Calculated properties

With DFT-r2SCAN, we obtain for zinc incorporated on the silver sublattice (ZnAg) (next to 8 Ag and 4 Sn) in Ag₅Sn₂ [P-1, no. 2] (on 1 of 20 sublattice sites) a substitution energy of 0.16 eV.

Calculations on hafnium incorporated on the niobium sublattice (HfNb) in A15 Nb₃Rh (on 1 of 24 sublattice sites) with PET-MAD-S 1.6 (machine-learned potential) yield a substitution energy of -0.10 eV.

With PET-OMat-S (machine-learned potential), we obtain for Ge substituting for Zn in wurtzite ZnSe [P63mc] (1 in 18) a substitution energy of 1.78 eV.

With DFT-PBEsol, we obtain for bismuth incorporated on the cadmium sublattice (BiCd) (next to 4 Se) in MgCd₄S₃Se₂ [Cm, no. 8] (on 1 of 12 sublattice sites) (remark: doubtful) a substitution energy of 2.15 eV.

With optB88-vdW, we obtain for tellurium incorporated on the antimony sublattice (TeSb) (site 2 of 3) in In₄Ga₃Sb₇ [R3, no. 146] (on 1 of 14 sublattice sites) (remark: doubtful: it includes the strain energy of another functional's geometry) a substitution energy of -0.33 eV.

Calculations on thallium incorporated on the tin sublattice (TlSn) in LiScPdSn [F-43m, no. 216] (on 1 of 8 sublattice sites) with DFT-r2SCAN yield a substitution energy of 1.12 eV.

Calculations on iron incorporated on the nickel sublattice (FeNi) in BaNiGa₂ [Cmcm, no. 63] (on 1 of 8 sublattice sites) with DFT-PBEsol yield a substitution energy of 1.12 eV.

Calculations on Ge substituting for Al (9-fold site) in PdAl3 [Pnma] (1 in 24) with WC (remark: doubtful: it includes the strain energy of another functional's geometry) yield a substitution energy of 0.49 eV.

Calculations on phosphorus incorporated on the sulfur sublattice (PS) (next to 1 Mn and 2 Ni) in a sheet of MnNiS₄ (on 1 of 24 sublattice sites) with DFT-HSE06 (remark: doubtful: it includes the strain energy of another functional's geometry) yield a substitution energy of 0.96 eV.

With DFT-HSE06, we obtain for zirconium incorporated on the tungsten sublattice (ZrW) in WRh₃ [P6₃/mmc, no. 194] (on 1 of 6 sublattice sites) a substitution energy of -2.23 eV.

With PET-OMAD-S (machine-learned potential), we obtain for Hf substituting for Y in YIrBi [P31m] (1 in 9) a substitution energy of 0.73 eV.

Calculations on molybdenum incorporated on the zinc sublattice (MoZn) in wurtzite zinc(II) sulfide (on 1 of 18 sublattice sites) with DFT-r2SCAN yield a substitution energy of 3.70 eV.

With optB88-vdW, we obtain for phosphorus incorporated on the selenium sublattice (PSe) in Hf₂SnS₄Se₂ [P-3m1, no. 164] (on 1 of 8 sublattice sites) (remark: doubtful: it includes the strain energy of another functional's geometry) a substitution energy of 1.44 eV.

With DFT-HSE06, we obtain for copper incorporated on the palladium sublattice (CuPd) in delafossite PdCoO₂ (on 1 of 7 sublattice sites) a substitution energy of 0.22 eV.

Calculations on gold incorporated on the lead sublattice (AuPb) (site 3 of 3) in Pb₃Hf₂SnO₉ [P3m1, no. 156] (on 1 of 9 sublattice sites) with PET-OMat-S (machine-learned potential) yield a substitution energy of 3.88 eV.

Calculations on lithium incorporated on the copper sublattice (LiCu) in NbRh₂Cu [P4/mmm, no. 123] (on 1 of 8 sublattice sites) with DFT-HSE06 yield a substitution energy of -0.03 eV.